{"formula": "ordered Hf0.75Zr0.25C", "sg": "Pm-3m", "case": "neutral zirconium-on-hafnium antisite, 64-atom supercell", "xc": "LAK", "remark": "doubtful: the k-mesh, or the interpolation on it, may be too coarse", "density of states N(E) averaged over approximately EF ± 0.4 eV [states/eV per atom]": 0.097}
{"formula": "Ni2ZnAl2", "sg": "P-3m1", "xc": "r2SCAN", "density of states N(E) averaged over approximately EF ± 0.4 eV [states/eV per atom]": 0.409}
{"formula": "CaLaAgSi3", "sg": "Fmmm", "xc": "optB88-vdW", "density of states N(E) averaged over approximately EF ± 0.4 eV [states/eV per atom]": 0.353}
{"formula": "TiSi", "sg": "Cmmm", "case": "neutral Si vacancy, 32-atom cell", "xc": "BEEF-vdW", "density of states N(E) averaged over approximately EF ± 0.4 eV [states/eV per atom]": 0.682}
{"formula": "Ti5Cu3", "sg": "P4/mmm", "case": "niobium substituting for titanium (site 2 of 3), 1-in-20 replacement", "xc": "HSE12", "remark": "doubtful: the cell isn't fully relaxed", "density of states N(E) averaged over approximately EF ± 0.4 eV [states/eV per atom]": 0.470}
{"formula": "Nb9Mo7", "sg": "Pm-3m", "case": "Ta substituting for Nb (next to 8 Nb), 1 in 18", "xc": "HSE06", "density of states N(E) averaged over approximately EF ± 0.4 eV [states/eV per atom]": 0.637}
{"formula": "Ti3Ta2Nb2N7", "sg": "Cm", "case": "neutral N vacancy (next to 3 Nb, 2 Ta and 1 Ti), 42-atom cell", "xc": "HSE06", "density of states N(E) averaged over approximately EF ± 0.4 eV [states/eV per atom]": 0.354}
{"formula": "Ir3Rh2", "sg": "I4/mmm", "case": "neutral vacant rhodium site, 25-atom supercell", "xc": "MS-B86bl", "density of states N(E) averaged over approximately EF ± 0.4 eV [states/eV per atom]": 1.076}
{"formula": "Zr8N2O3", "sg": "C2/m", "xc": "PBEsol", "density of states N(E) averaged over approximately EF ± 0.4 eV [states/eV per atom]": 0.469}
{"formula": "TiMoS3Te", "sg": "P3m1", "case": "bismuth substituting for molybdenum (next to 6 S), 1-in-6 replacement", "xc": "LDA", "density of states N(E) averaged over approximately EF ± 0.4 eV [states/eV per atom]": 0.472}
{"formula": "Sc4TiAl3", "sg": "P4/mmm", "case": "hafnium substituting for scandium, 1-in-16 replacement", "xc": "PBEsol", "density of states N(E) averaged over approximately EF ± 0.4 eV [states/eV per atom]": 0.770, "spin polarization near the Fermi level [%]": 4.73, "total spin magnetic moment of the cell [μ_B]": 11.5, "largest local spin magnetic moment μ_spin [μ_B]": 1.647}
{"formula": "Zr2WMoC4", "sg": "P2/m", "case": "neutral zirconium-on-molybdenum antisite, 32-atom supercell", "xc": "PBEsol", "density of states N(E) averaged over approximately EF ± 0.4 eV [states/eV per atom]": 0.314}
{"formula": "D022 vanadium trialuminide", "case": "tantalum substituting for aluminum (site 2 of 2), 1-in-27 replacement", "xc": "HSE06", "density of states N(E) averaged over approximately EF ± 0.4 eV [states/eV per atom]": 0.218}
{"formula": "δ′-dititanium nitride", "case": "vanadium substituting for titanium, 12.5% V substitution", "xc": "v2-sregTM", "density of states N(E) averaged over approximately EF ± 0.4 eV [states/eV per atom]": 0.531}
{"formula": "Nb8CN4", "sg": "P4/mmm", "case": "Si substituting for C, 1 in 4", "xc": "HSE06", "density of states N(E) averaged over approximately EF ± 0.4 eV [states/eV per atom]": 0.504}
{"formula": "LaHg2Zn", "sg": "Fm-3m", "xc": "PBEsol", "density of states N(E) averaged over approximately EF ± 0.4 eV [states/eV per atom]": 0.412}
{"formula": "Mn2CoPtNi8", "sg": "P2/m", "xc": "HISS", "remark": "doubtful: it relaxed to a cell whose proportions differ from the given one's by over 8%", "density of states N(E) averaged over approximately EF ± 0.4 eV [states/eV per atom]": 0.237, "spin polarization near the Fermi level [%]": -16.91, "largest local spin magnetic moment μ_spin [μ_B]": 4.277}
{"formula": "Ag2Cr3TaS8", "sg": "R-3m", "xc": "r2SCAN", "density of states N(E) averaged over approximately EF ± 0.4 eV [states/eV per atom]": 0.095, "spin polarization near the Fermi level [%]": 14.85, "largest local spin magnetic moment μ_spin [μ_B]": 3.007}
{"formula": "Hf2Ti2Te3S3Se2", "sg": "P1", "xc": "r2SCAN+D3(BJ)", "density of states N(E) averaged over approximately EF ± 0.4 eV [states/eV per atom]": 0.257, "mixing energy relative to HfTiS3Se and HfTiTe3Se in the Cm structure [meV atom⁻¹]": 12.66}
{"formula": "Sr2Ti2O5", "sg": "P4/mmm", "xc": "WC", "density of states N(E) averaged over approximately EF ± 0.4 eV [states/eV per atom]": 0.357}
{"formula": "Zr2Pt3Se10", "sg": "P-3m1", "case": "antimony substituting for selenium (site 4 of 5), 1-in-30 replacement", "xc": "r2SCAN+rVV10", "density of states N(E) averaged over approximately EF ± 0.4 eV [states/eV per atom]": 0.174}
{"formula": "Ba2IrPtGe", "sg": "P4/nmm", "xc": "HSE06", "density of states N(E) averaged over approximately EF ± 0.4 eV [states/eV per atom]": 0.313}
{"formula": "Pt2Sn3", "sg": "P63/mmc", "case": "rhodium substituting for platinum, 8.33% Rh substitution", "xc": "r2SCAN+SOC", "remark": "doubtful", "density of states N(E) averaged over approximately EF ± 0.4 eV [states/eV per atom]": 0.285}
{"formula": "Hf3TiSe4Te4", "sg": "P3m1", "xc": "optB88-vdW", "density of states N(E) averaged over approximately EF ± 0.4 eV [states/eV per atom]": 0.329}
{"formula": "Sc8C3O", "sg": "R-3m", "case": "tungsten substituting for scandium (next to 3 C), 1-in-16 replacement", "xc": "r2SCAN+SOC", "density of states N(E) averaged over approximately EF ± 0.4 eV [states/eV per atom]": 0.594}
{"formula": "LaCoGa6", "sg": "P4/mmm", "case": "aluminum substituting for gallium (next to 2 Co and 3 Ga), 1-in-24 replacement", "xc": "PBEsol", "density of states N(E) averaged over approximately EF ± 0.4 eV [states/eV per atom]": 0.406}
{"formula": "Ca2RhAl3", "sg": "R-3m", "case": "lanthanum substituting for calcium, 1-in-8 replacement", "xc": "PBEsol", "density of states N(E) averaged over approximately EF ± 0.4 eV [states/eV per atom]": 0.539}
{"formula": "HfPt9Zn2", "sg": "P4/mmm", "case": "Au substituting for Pt (site 3 of 4), 1 in 18", "xc": "r2SCAN+rVV10", "density of states N(E) averaged over approximately EF ± 0.4 eV [states/eV per atom]": 0.613}
{"formula": "Cu3SbSe4", "sg": "I-42m", "case": "titanium substituting for antimony, 1-in-4 replacement", "xc": "AM05", "density of states N(E) averaged over approximately EF ± 0.4 eV [states/eV per atom]": 0.435}
{"formula": "Y2CuS", "sg": "P21/m", "xc": "TM", "density of states N(E) averaged over approximately EF ± 0.4 eV [states/eV per atom]": 0.580}
{"formula": "Pd3Bi2S2", "sg": "C2/m", "xc": "r2SCAN", "density of states N(E) averaged over approximately EF ± 0.4 eV [states/eV per atom]": 0.299}
{"formula": "Mo5RuIrAl", "sg": "Pmm2", "case": "neutral iridium-on-ruthenium antisite, 32-atom supercell", "xc": "LDA", "density of states N(E) averaged over approximately EF ± 0.4 eV [states/eV per atom]": 0.632}